DFT results

Sr10MnRu4O20 (I4/mmm) by r2SCAN+U => net spin moment 0.0 μB per atom
monoclinic VHg3Se2F6 (C2/m) by r2SCAN+U+rVV10 => net spin moment 0.1 μB per atom
Ba3Sr4Ag (P4/mmm) by r2SCAN meta-GGA => net spin moment 0.0 μB per atom
monoclinic Sr6Ge2NS (P2_1/c) by r2SCAN+rVV10 => net spin moment 0.1 μB per atom
triclinic RuTl2Br2F4 (P-1) by r2SCAN meta-GGA => net spin moment 0.0 μB per atom
triclinic C16H20Cl2CuN8O6 (P-1) by r2SCAN+rVV10 => net spin moment 0.0 μB per atom
orthorhombic CoPO4 (Pna2_1) by r2SCAN+U => net spin moment 0.0 μB per atom
orthorhombic CoY3O6 (Cmc2_1) by r2SCAN+U => net spin moment 0.4 μB per atom
trigonal Cd2AgCs3F9 (P-3m1) by r2SCAN meta-GGA => net spin moment 0.1 μB per atom
monoclinic CuPb2Cl6 (P2_1/c) by r2SCAN+rVV10 => net spin moment 0.1 μB per atom
orthorhombic PuScS3 (Pnma) by r2SCAN meta-GGA => net spin moment 1.0 μB per atom
Fe2Pt9In (P4/mmm) by r2SCAN meta-GGA => net spin moment 0.0 μB per atom
La2CuTiO6 (P21/c) by r2SCAN+U => net spin moment 0.0 μB per atom
cubic IrEu2H6 (Fm-3m) by r2SCAN meta-GGA => net spin moment 1.6 μB per atom
tetragonal RhLaSb2 (P4/nmm) by r2SCAN+rVV10 => net spin moment 0.1 μB per atom
tetragonal ULiNaF6 (P4_2nm) by r2SCAN+U => net spin moment 0.2 μB per atom
La3AgMn4O12 (P2) by r2SCAN+U => net spin moment 0.7 μB per atom
Zr3VPd12 (P4/mmm) by r2SCAN meta-GGA => net spin moment 0.1 μB per atom
monoclinic NpAg3Br6Cl2 (C2/m) by r2SCAN+rVV10 => net spin moment 0.2 μB per atom
orthorhombic GaCuCsF6 (Imma) by r2SCAN meta-GGA => net spin moment 0.0 μB per atom
BaMnTeO6 (P312) by r2SCAN+U => net spin moment 0.0 μB per atom
Bi3AmRu4O14 (R-3m) by r2SCAN meta-GGA => net spin moment 0.3 μB per atom
tetragonal VRb3Cl7 (P4/mbm) by r2SCAN+U+rVV10 => net spin moment 0.1 μB per atom
tetragonal Pt12Ni3W (P4/mmm) by r2SCAN meta-GGA => net spin moment 0.0 μB per atom